Crystal  Case  Functional  Remark  ΔΔE_TS (covered − clean, each vs. gas phase) [eV]
oxygen-assisted abstraction Mo(C₆H₆)(CO)₃* + O* → Mo(C₆H₆)(CO)₂* + CO₂* on Mo(110) precovered with 9.1 O per nm²  surface cell area 1.75 nm²  r²SCAN+rVV10//rev-vdW-DF2  the same calculation in rev-vdW-DF2 missed its lab check on clean surfaces' barriers; the barrier may be far too high, as the path may not begin at the reactant's lowest pose; the clean surface's cell may differ in width; the clean surface's value is doubtful  3.67
reaction Ru(Me-amd)2(CO)2* → Ru(CH3NC(CH3)NCH2)(Me-amd)(CO)2* + H* on Ru(10-15) precovered with 1.8 Me-amd per nm²  1.69 nm² cell, Me-amd: N,N'-dimethylacetamidinate  optB88-vdW//rev-vdW-DF2  the same calculation in rev-vdW-DF2 missed its lab check on clean surfaces' barriers; it binds differently on the clean surface  1.40
reaction Rh(EtCp)(cod)* → Rh(EtCp)* + cod* on Rh(211) precovered with 7.9 NH per nm²  1.78 nm² cell, cod: 1,5-cyclooctadiene  RPBE//rev-vdW-DF2  the clean surface was searched harder than the layer; DFT didn't follow the whole path; it binds differently on the clean surface; the clean surface's value is doubtful  2.37